MgFeCrO4 (magnesium iron chromium oxide) (space group Imma)
functional: r2SCAN+U+rVV10
density ρ: 4.42 g/cc
decomposition energy (negative if stable): 22 meV per atom

zircon-type ScAsO4 (space group I41/amd)
functional: r²SCAN
formation energy from the elements: -2.47 eV/atom

Cu3Ru4O12 (copper ruthenium oxide) (space group Im-3)
functional: r²SCAN
largest local moment: 1.13 Bohr magnetons
magnetic polarization J: 0.41 T
magnitude of the spin polarization at the Fermi level: 97 %
energy advantage of parallel spin alignment over the best alternative arrangement: 28 meV per magnetic atom

HfZr2N4 (hafnium zirconium nitride) (space group I-42d)
functional: r²SCAN
formation energy from the elements: -1.76 eV/atom

Pa3Ge (space group Pm-3m)
functional: r²SCAN
density ρ: 14.19 g/cc
decomposition energy (negative if stable): 21 meV per atom
cohesive energy (E_coh): 6.07 eV/atom
electronic density of states at the Fermi level N(E_F): 1.87 per eV per atom

ThMoC2 (thorium molybdenum carbide) (space group Pnma), (103) facet
functional: r²SCAN
surface formation energy: 1.87 J m-2

ordered Zr0.25Ti0.75 (space group P63/mmc), (11-20) facet
functional: r²SCAN
surface formation energy: 2.03 J m-2

ZrTiC (zirconium titanium carbide) (space group C2/m)
functional: derived from r2SCAN and from the RPA on formation and cohesion (on r2SCAN's orbitals)
formation energy difference (RPA − DFT): 0.019 eV/atom